Calculated properties

| compound | space group | case | functional | density of states within about 0.4 eV of the Fermi level [states/eV per atom] |
|---|---|---|---|---|
| Zr3Mo2AlN6 | #156 | -3% uniaxial strain parallel to [0001] | r²SCAN+SOC | 0.363 |